Calculated properties

Crystal, Symmetry, System, Method, Remark, Result
BaGa2Al2, I4/mmm, (001) surface, r²SCAN, -, work function 2.05 eV
RbBa4Zr4N8F, I4/mmm, -, "r²SCAN with the gap of HSE06, with independent particles", -, film's extinction coefficient k at 193 nm 1.20; film's refractive index n at 193 nm 2.29
Lu2CrTaO7, P4_122, -, r²SCAN+U, -, volume 11.7 Å³ per atom
La9Ce3N13, R3, -, r²SCAN, -, shear modulus 26 GPa; Young's modulus 73 GPa
ZrTiInC, P6_3mc, -, GGA-PBEsol, -, volume 16.3 Å³ per atom
YAlSeS2, Pnma, -, r²SCAN+rVV10, -, formation energy -1.71 eV per atom
LiMgGa, P4/nmm, (110) surface, r²SCAN, perhaps lowered by a distortion, surface energy 0.77 J/m²
Zn4B6O12S, I-43m, -, r²SCAN, -, bulk modulus 192 GPa
Cs4FeRuO6, P-1, -, r²SCAN+U, -, largest atomic moment 3.65 μB; magnetisation 0.00 T; lead of parallel spins over the best other order -35 meV per magnetic atom
Co5Pt, P-62m, -, r²SCAN, -, volume 11.6 Å³ per atom
YGeTe3, Cmc2_1, temperature: 300, "derived from AMSET without the carriers' screening of phonons (r²SCAN's bands fitted to HSE06's, with spin-orbit coupling), and from the phonons' Boltzmann equation (r²SCAN+rVV10)", -, peak figure of merit with holes at 900 K for the lattice scaled from 300 K 0.81
half-Heusler HfCoSb, F-43m, -, r²SCAN, -, calculated band gap 1.30 eV
KGeTaO5, C2/c, -, GW (G0W0@r²SCAN), -, calculated band gap 5.67 eV
Np2Fe3Co, P6_3/mmc, -, "r²SCAN, for the best-conducting or the mean polarisation", above a zero of ε1 at 0.59 eV that is too damped to count, energy of the lowest plasmon for the best-conducting or the mean polarisation 14.88 eV
Bi3Te4, R-3m, -, r²SCAN+D4, -, density 7.75 g/cm³; energy above competing phases 70 meV/atom; states at Fermi level 0.47 per eV per atom
Sc8N7, Fm-3m, -, GGA-PBEsol, -, volume 11.9 Å³ per atom